| crystal | space group | case | method | remark | energy of the pair relative to the two isolated defects [eV] |
|---|---|---|---|---|---|
| triclinic La3Co3Ni3As5P | P1, triclinic | intermediate pair | r²SCAN | doubtful: the reference from which the result counts may be unsound | 0.164 |
| triclinic LiHg11Se6Te6 | P1, triclinic | intermediate pair | HSE | doubtful: it includes the strain energy of another functional's geometry | 0.238 |
| Ag10FeCu5 | I4mm | far pair | GGA-PBEsol | doubtful | 0.268 |
| monoclinic ZrV7C4S4 | C2/m, monoclinic | dopants close together | LDA | doubtful: it includes the strain energy of another functional's geometry | -0.111 |
| InGa7AsP7 | Pm | far pair | MS-B86bl | doubtful: it includes the strain energy of another functional's geometry | 0.085 |
| monoclinic Bi3Sb3O3AsS5 | Cm, monoclinic | dopants close together | r2SCAN+D3(BJ) | doubtful: the cells may differ in a second way, such as a distortion that only some of them made, so their differences needn't come from the stated change | -0.095 |
| Ti13Mo13Si2C24 | P1 | far pair | GGA-PBEsol | doubtful: the reference from which the result counts may be unsound | -1.553 |